crystal, system, theory, remark, "In 1s binding energy shift in the initial-state approximation, relative to the In mean in the pristine film [eV]", "In 1s binding energy shift without final-state effects, relative to the same atom in the absence of the defect [eV]"
InGaZnO4 in the amorphous state, "In atom (bonded to 5 O; to 6 O without the defect; 2.41 Å from the defect) at an O vacancy holding one H (charge +1; as H on metal; the missing O was bonded to 2 In and 2 Zn; nearest metals Zn at 1.9 Å, In at 2.0 Å, In at 2.4 Å, Zn at 2.5 Å and Zn at 3.8 Å)", r²SCAN, "not checked against measurements; a learned potential made the glass; without the cell's charged background, about 0.2 eV higher per unit of positive charge; with the core hole its sign may differ", -0.12, 0.46